First-principles data

According to RPBE, the Al monomer at an A step (square microfacet) on Ni(111) (remark: the same calculation in r2SCAN+rVV10 missed its lab check on barriers) has a terrace migration energy for hopping, upper terrace of 0.065 eV, an E_d for hopping along the lower side of the step edge of 0.369 eV, an E_hop for descent over the step (from the upper edge) of 0.440 eV, an E_ES (hopping), descent saddle relative to terrace saddle of 0.425 eV, an E_ex for descent of the step (from the upper edge) of 0.322 eV and an Ehrlich–Schwoebel barrier for exchange (step-descent saddle energy minus terrace saddle energy) of 0.308 eV. According to PBEsol, the Mn monomer at an A step (square microfacet) on Pd(111) (remark: the same calculation in r2SCAN+rVV10 missed its lab check on barriers) has a terrace migration energy for hopping, upper terrace of 0.101 eV, an E_d for hopping along the lower side of the step edge of 0.464 eV, an E_hop for descent over the step (from the upper edge) of 0.584 eV, an E_ES (hopping), descent saddle relative to terrace saddle of 0.577 eV, an E_ex for descent of the step (from the upper edge) of 0.301 eV and an Ehrlich–Schwoebel barrier for exchange (step-descent saddle energy minus terrace saddle energy) of 0.294 eV. At the r²SCAN+rVV10 level, a single Ti adatom at a B step (with a triangular microfacet) of Ir(111) (remark: this method missed its lab check on barriers; the program warned about an electronic state) shows a terrace migration energy for hopping, upper terrace of 0.398 eV, an E_hop for descent over the step (from the upper edge) of 0.687 eV, an E_ES (hopping), descent saddle relative to terrace saddle of 0.438 eV, an E_ex for descent of the step (from the upper edge) of 0.726 eV and an Ehrlich–Schwoebel barrier for exchange (step-descent saddle energy minus terrace saddle energy) of 0.477 eV. At the r²SCAN+rVV10 level, a single In atom adsorbed at a close-packed step of Ta(110) (remark: this method missed its lab check on barriers; the program warned about an electronic state; the slab's magnetism may be an artefact) shows a terrace migration energy for hopping, upper terrace of 0.130 eV, an E_hop for descent over the step (from the upper edge) of 0.632 eV, an E_ES (hopping), descent saddle relative to terrace saddle of 0.423 eV, an E_ex for descent of the step (from the upper edge) of 0.697 eV and an Ehrlich–Schwoebel barrier for exchange (step-descent saddle energy minus terrace saddle energy) of 0.488 eV. According to r²SCAN+rVV10, the Bi monomer at an A step (square microfacet) on Ru(0001) (remark: this method missed its lab check on barriers; the slab's magnetism may be an artefact) has a terrace migration energy for hopping, upper terrace of 0.147 eV, an E_d for hopping along the lower side of the step edge of 0.486 eV, an E_hop for descent over the step (from the upper edge) of 0.444 eV and an E_ES (hopping), descent saddle relative to terrace saddle of 0.404 eV. At the PBEsol level, an adsorbed Nb monomer at a type-B step (triangular microfacet) on Rh(111) (remark: the same calculation in r2SCAN+rVV10 missed its lab check on barriers; the adatom is metastable, as it's lower once it enters or rearranges the surface) shows a terrace migration energy for hopping, upper terrace of 0.388 eV, an E_d for hopping along the lower side of the step edge of 0.434 eV, an E_hop for descent over the step (from the upper edge) of 0.625 eV, an E_ES (hopping), descent saddle relative to terrace saddle of 0.882 eV, an E_ex for descent of the step (from the upper edge) of 0.028 eV and an Ehrlich–Schwoebel barrier for exchange (step-descent saddle energy minus terrace saddle energy) of 0.285 eV. At the r²SCAN+rVV10 level, a single Nb adatom at an A step (with a square microfacet) of Os(0001) (remark: this method missed its lab check on barriers) shows a terrace migration energy for hopping, upper terrace of 0.555 eV, an E_d for hopping along the lower side of the step edge of 1.111 eV, an E_hop for descent over the step (from the upper edge) of 1.034 eV, an E_ES (hopping), descent saddle relative to terrace saddle of 0.698 eV, an E_ex for descent of the step (from the upper edge) of 0.915 eV and an Ehrlich–Schwoebel barrier for exchange (step-descent saddle energy minus terrace saddle energy) of 0.579 eV. At the RPBE level, the Ti monomer at an A step (square microfacet) on Cu(111) (remark: the same calculation in r2SCAN+rVV10 missed its lab check on barriers; the adatom is metastable, as it's lower once it enters or rearranges the surface) shows a terrace migration energy for hopping, upper terrace of 0.044 eV, an E_d for hopping along the lower side of the step edge of 0.197 eV, an E_hop for descent over the step (from the upper edge) of 0.815 eV, an E_ES (hopping), descent saddle relative to terrace saddle of 0.772 eV, an E_ex for descent of the step (from the upper edge) of 0.282 eV and an Ehrlich–Schwoebel barrier for exchange (step-descent saddle energy minus terrace saddle energy) of 0.238 eV. At the PBEsol level, an adsorbed Ti monomer at a type-B step (triangular microfacet) on Ag(111) (remark: the same calculation in r2SCAN+rVV10 missed its lab check on barriers; the adatom is metastable, as it's lower once it enters or rearranges the surface) shows a terrace migration energy for hopping, upper terrace of 0.015 eV, an E_d for hopping along the lower side of the step edge of 0.276 eV, an E_hop for descent over the step (from the upper edge) of 0.709 eV, an E_ES (hopping), descent saddle relative to terrace saddle of 0.695 eV, an E_ex for descent of the step (from the upper edge) of 0.036 eV and an Ehrlich–Schwoebel barrier for exchange (step-descent saddle energy minus terrace saddle energy) of 0.021 eV. At the RPBE level, an adsorbed Hf monomer at a type-B step (triangular microfacet) on Au(111) (remark: the same calculation in r2SCAN+rVV10 missed its lab check on barriers; it may sink or react before it hops) shows a terrace migration energy for hopping, upper terrace of 0.073 eV.